Computed values

[r²SCAN on r²SCAN+rVV10 geometries] α-cristobalite SiO2(101) with 4.9 single silanols per nm², O atom (in H5O3Si2; bonded to O and Si; accepting an H bond from O) of the adsorbed product of the step O-SiH2(SiH3)* + O3 → O-SiH(SiH3)(OOOH)* (earlier: Si3H8 binds at O-H and loses SiH3 as SiH4), coverage 0.61 per nm² (remark: the product may have lower forms; less sure, as electrons probably drifted into a level that the hole pulls down): QTAIM charge of O in the presence of the core hole, including the hole's charge = -0.50 e, gain in QTAIM electron population of the adsorbate due to the core hole (exaggerates the charge transfer) = 0.11
[optB86b-vdW] bilayer of GaSe-type GaInSe2 (Se-In-Ga-Se from the bottom) on ZrSe2 sliding from AbC AbbA to AbC BccB stacking, site letters run upward, cations lowercase and anions uppercase, layers constrained to equal in-plane lattice constants (remark: not checked against measurements): cell parameter a = 3.826 angstrom, shift in the vacuum electrostatic potential step, Δ(V_above − V_below) = -51.7 mV, switchable 2D sheet polarization (half the size of the change in dipole per area normal to the plane) = 0.229 pC/m
[HSE06] wurtzite gallium(III) nitride, As–Mn defect pair (As_N–Mn_Ga), charge +2, spin 1, about C3v symmetry, nucleus: As with 1 Mn at 2.23 Å and 3 Ga at 2.32 Å, part of the defect, 2.23 Å from the atom with the most spin (remark: the isotropic part lacks core polarization; in a test radical the isotropic part was over 25% off the all-electron value): arsenic-75 hyperfine tensor eigenvalue with the smallest absolute value = 9.91 MHz, intermediate-magnitude principal value of the ⁷⁵As hyperfine tensor = 9.91 MHz, arsenic-75 hyperfine tensor eigenvalue with the largest absolute value = -75.0 MHz
[RPBE//rev-vdW-DF2] SiCl2SiCl3 adsorbed on Si-terminated IrSi(011) (axes b < a < c) carrying 10.2 preadsorbed P per nm², A = 1.57 nm² (remark: the same calculation in rev-vdW-DF2 missed its lab check on clean surfaces; the surface itself rearranges; an adsorbed state may be short-lived): ΔE_form with HCl, SiH4 and H2 gases as the energy reference = -3.10 eV, weakening of adsorption relative to the clean surface (positive if weaker) = 0.61 eV